First-principles data

| compound | symmetry | system | method | remark | result |
|---|---|---|---|---|---|
| rock salt MgO | - | B(Mg)-Ga(Mg), charge +1, spin 1/2, about Cs symmetry, nucleus: Ga with 6 O at 1.96 to 2.13 Å, part of the defect, 3.47 Å from the atom with the most spin | DD-PBE0 on HSE06 geometries | this charge is never the stable one | ⁶⁹Ga quadrupole coupling constant -9.72 MHz; Voronoi spin population of the atom -0.001 electrons |
| TaN | Fm-3m | free-standing 1.91 nm thick (111) film, 15 atomic layers, both faces Ta-terminated | r²SCAN | this method missed its lab check on elements' work functions | work function 4.96 eV |
| interstitial oxygen in amorphous indium gallium zinc oxide (In:Ga:Zn = 1:1:4) | - | site-averaged value | DD-PBE0 + transition-state theory with r2SCAN prefactors | a learned potential made the glass; not checked against measurements; it may sooner change its charge at some sites; a lower hop is often missed | log10 of the lowest-barrier jump rate of the surplus oxide ion, s⁻¹, charge state -2, T = 100 °C 3.1; log10 of the lowest-barrier jump rate of the surplus oxide ion, s⁻¹, charge state -2, T = 250 °C 5.8; log10 of the lowest-barrier jump rate of the surplus oxide ion, s⁻¹, charge state -2, T = 400 °C 7.4 |
| bond-breaking step IrH(PF₃)₄* → Ir(PF₃)₄* + H* on phosphorus-precovered iridium (111), 5.0 P nm⁻² | - | slab area 1.61 × 10⁻¹⁴ cm² per cell | harmonic transition-state theory on r2SCAN+rVV10//rev-vdW-DF2 | the same calculation in rev-vdW-DF2 missed its lab check on clean surfaces' barriers | base-10 logarithm of the forward reaction rate constant in s⁻¹ at 200 °C -1.2; base-10 logarithm of the forward reaction rate constant in s⁻¹ at 300 °C 1.5; base-10 logarithm of the forward reaction rate constant in s⁻¹ at 400 °C 3.3; log10 of the reverse rate coefficient in s⁻¹ per surface site at 300 °C, for unit coverages of the reacting species -4.5; log10 of the reaction probability per incident gas molecule at 300 °C -10.4 |
| silicon-rich hydrogenated amorphous silicon nitride (SiN:H) with 13% H (modelled as Si52N56H16) | - | reaction Si-H + H2 → Si-H + H2 of one molecule with one Si-H bond, at one 1.5 Å bond picked for a low transition state, with the attacked Si bonded to 1 H, 1 N and 2 Si, and the leaving H to 1 Si | PBE0-D3(BJ) on r2SCAN+rVV10 geometries | the glass is a bond-switching model | calculated Γ-point band gap of the cell before the molecule is introduced 4.09 eV; calculated Eg(Γ) of the cell in the reactant complex 4.22 eV |
| H at an interstitial site near the interface between the MoS₂ monolayer and its amorphous SiO₂ overlayer | - | 0.4 Å into monolayer MoS₂ from interface 2, bonded to 1 O in charge state +1 and to 1 S in charge state -1 | TASK | one site in one model; shallow levels aren't counted | most stable charge state from VBM to CBM of ML MoS₂ 1 e |
| gaseous CN | - | name: cyano radical | binary-encounter-Bethe (BEB) theory on G0W0 levels//ωB97X-D3(BJ) | not checked against measurements | electron-impact TICS at 200 eV 2.62 Å²; electron-impact TICS at 500 eV 1.59 Å²; electron-impact TICS at 1000 eV 0.981 Å² |
| interstitial In in amorphous Ru₄₆W₂₈N₂₆ | - | atom relaxed after insertion at the largest voids, unweighted mean over sites | r²SCAN | not checked against measurements; a learned potential made the glass; an estimate, as the glass settled further at some sites | solution energy relative to bulk In 0.78 eV |
| the reaction MoF5* → MoF4* + F* on Si-terminated tetragonal MoSi2(112) precovered with 5.6 I per nm² | - | 1.24 nm² cell | optB88-vdW//rev-vdW-DF2 | the same calculation in rev-vdW-DF2 missed its lab check on clean surfaces' barriers; the surface itself rearranges; the layer rearranges into a higher form than its reference, and a lower one may exist; the search may have missed a lower arrangement of the layer; further bonds break past the saddle | Ea from the adsorbed reactant 0.60 eV; ETS − E(gas-phase reactant) -0.55 eV |
| InF₃ surface with (011̄2) orientation | - | reaction In* + F* + CH3SH(g) → In(SCH3)* + HF(g) at a top In atom (originally bonded to 6 F), periodic surface cell, 1.17 nm² in area | rev-vdW-DF2//r2SCAN+rVV10 | not checked against measurements | ligand uptake energy (negative = exothermic) -0.42 eV |
| Si(110) surface with each topmost Si atom bonded to one H atom | - | etch step (*Si)(*SiH)Si(OH)2 + HF(g) → (*Si)SiF(OH)2 + *SiH2 (HF breaking the Si-Si chain bond; once the site has reacted with 1 H2O), simulation box with 1.25 nm² in-plane area | rev-vdW-DF2//r2SCAN+rVV10 | not checked against measurements | adsorption energy E_ads before reaction (negative = exothermic) -0.54 eV; energy change on forming the product from the separated reactants -0.48 eV; reaction energy at the most favourable site found (product relative to separated reactants) -0.73 eV |
| β-Ga₂O₃ | - | Li(Ga)-Zr(Ga), charge +1, spin 1, on the Ga site with 4 O at a mean 1.84 Å and the Ga site with 6 O at a mean 2.00 Å, about C1 symmetry, nucleus: Zr with 6 O at 2.03 to 2.17 Å, part of the defect, 4.85 Å from the atom with the most spin | HSE06 | the isotropic part lacks core polarization | ⁹¹Zr dipolar hyperfine term T (A∥ = a_iso + 2T) -0.05 MHz |
| the aqueous cleavage of the Si-O bond of SiF3-OSi(OH)3 (a cluster model of SiO2) by F⁻ | - | 2 further explicit waters, etchant at 1 mol/L, associative path | DLPNO-CCSD(T)/CBS//B3LYP-D4 plus ωB97M-V/SMD solvation | this method missed its lab check | Gibbs free energy of association of the separated reactants into the reactant complex at 25 °C 2.6 kJ/mol; free-energy difference at 25 °C (first intermediate, an adduct, minus separated reactants) -50.0 kJ/mol; free energy of the second transition state (formation of the Si–O bond) relative to the isolated reactants at 25 °C -26.0 kJ/mol; free energy of intermediate 2 (an adduct) with respect to the isolated reactants at 25 °C -34.5 kJ/mol; TS3 Gibbs energy vs. free reactants (2 H transfers, 25 °C) 9.6 kJ/mol; Gibbs energy ΔG at 25 °C of the third intermediate (an adduct) referenced to infinitely separated reactants -13.6 kJ/mol |
| α-cristobalite SiO2(101) with 4.9 single silanols per nm² | - | band of the torsion of OH bonded to Si (one mode per cell) at the reacting site after the step Mg-O-H* + Hf(NMe2)4 → Mg-O-Hf(NMe2)3* + HNMe2 (earlier: MgCp2 binds at O-H and loses Cp as CpH, then H2O replaces the grafted group's Cp with OH, releasing CpH), 1.6 nm² cell | rev-vdW-DF2 | such values missed their lab check in r2SCAN+rVV10; the product may have lower forms | harmonic vibrational frequency 934 1/cm |
| Hf(NH₂)Br₄* → HfBr₄* + NH₂* on Hf/N-terminated HfN(100) | - | - | optB88-vdW//rev-vdW-DF2 | this method puts whole depositions too far uphill | surface reaction energy ΔE, each adsorbate in its own cell 0.09 eV |
| (010)-oriented α-MoO₃ with 10.8 HCl/nm² adsorbed on a previously adsorbate-free surface | - | periodic surface cell, 1.29 nm² in area | r2SCAN+rVV10 | a rebuilt layer, which a real surface needn't reach; from a provisional projection; the slab may be too thin | mean Cl-Mo ICOHP for added chlorine bonded to 1 Mo -4.76 eV; mean Cl-Mo bond order (ICOBI) for added Cl bonded to 1 Mo 0.90 |
| conversion of adsorbed CH₃OH to adsorbed CH₂OH plus adsorbed hydrogen on Ru(0001) covered beforehand by 1.3 COD per nm² | - | 1.59 nm² cell, cod: 1,5-cyclooctadiene | optB88-vdW//rev-vdW-DF2 | the same calculation in rev-vdW-DF2 missed its lab check on clean surfaces' barriers; the clean surface's cell may differ in width | transition-state energy relative to that on the clean surface, both referenced to the gas phase 0.29 eV |
| breaking of the Al-N bond in a cluster model of AlN, AlCl₂(H₂O)-NH₂, on reaction with HF in the aqueous phase | - | 1 M etchant, 3 more waters treated explicitly, bond from the metal to the incoming group forms first | DLPNO-CCSD(T)/CBS//B3LYP-D4 plus ωB97M-V/SMD solvation | this method missed its lab check; includes the metal's uptake of water; the metal may hold too few waters | Gibbs free energy of association of the separated reactants into the reactant complex at 25 °C -10.9 kJ/mol; Gibbs energy of activation Δ‡G for TS1 measured from the isolated reactants (formation of the Al-F bond, 25 °C) 45.6 kJ/mol; ΔG of the intermediate vs. separated reactants (bond intact, new ligand other than H2O on the metal, 25 °C) -44.2 kJ/mol; G(TS2) − G(separated reactants) for Al–N bond breaking with H transfer at 25 °C 13.4 kJ/mol; ΔG(separated reactants → product complex) at 25 °C -47.2 kJ/mol |
| NH₂/NH-terminated β-Si₃N₄(0001) (6.0 NH₂ nm⁻², 6.0 NH nm⁻²) | - | band of the bend of CH bonded to two C (mixed with the skeletal bend at C bonded to two C and Si; the 8th highest in wavenumber of 9 such; one mode per cell) at the reacting site after the step N-H* + SiPh(OMe)3 → N-SiPh(OMe)2* + MeOH, computational cell 1.5 nm² in area | rev-vdW-DF2 | such values missed their lab check in r2SCAN+rVV10; the product may have lower forms | harmonic vibrational frequency 726 1/cm |
| rhombohedral YOF | - | Pdᵢ | r2SCAN with HSE06 band edges | a lower state may be missing; less sure for a partly filled d or f shell; an unsure finite-size correction; the host's gap may be too narrow | (3+/2+) thermodynamic transition level above the valence band edge 1.43 eV; (3+/2+) thermodynamic transition level below the conduction band edge 5.21 eV |
| WOCl₄* dissociation to WOCl₃* + Cl* on the (112) face of Si-terminated tetragonal WSi₂ carrying 3.2 N(CH₃)₂ per nm² | - | slab area 1.24 × 10⁻¹⁴ cm² per cell | rev-vdW-DF2 | this method missed its lab check on clean surfaces' barriers; the layer rearranges into a higher form than its reference, and a lower one may exist; any barrier to entering the layer is left out | ETS − E(gas-phase reactant) -1.13 eV |
| bare wurtzite ZnO(10-10) | - | C atom (in C6H18N3Sn; bonded to 3 H and N; one of 6 alike) of the adsorbed product of the step Sn(NMe2)4 → Sn(NMe2)3* + NMe2*, coverage 0.75 per nm² | HSE06 ΔSCF on r2SCAN+rVV10 geometries | its lab check passed, but had no case like this; the product may have lower forms | C 1s binding energy (referenced to the vacuum level of the adsorbate-free surface, calibrated to one measured line) 291.40 eV |
| Ti(C₆H₆)₂ surface species on the silicon termination of C54-TiSi₂(111) with C₆H₆ preadsorbed at an areal density of 1.7 nm⁻² | - | slab area 1.82 × 10⁻¹⁴ cm² per cell | r2SCAN+rVV10//rev-vdW-DF2 | the same calculation in rev-vdW-DF2 missed its lab check on clean surfaces | adsorption energy (negative values indicate binding) -1.22 eV |
| 4H-SiC | - | F(C)-v(C), both on k sites of C, spin moment 0 μB in charge state +1 and 1 μB in charge state 0, metastable in charge state +1 | HSE06 | such energies were too low in their lab check | vertical photoluminescence energy for electron capture at charge +1 0.59 eV; optical ionization energy (vertical) for electron detrapping from charge 0 1.74 eV; photon energy of vertical emission on hole capture at charge 0, if radiative 1.40 eV; Franck-Condon photoionization energy for hole release from charge +1 2.55 eV |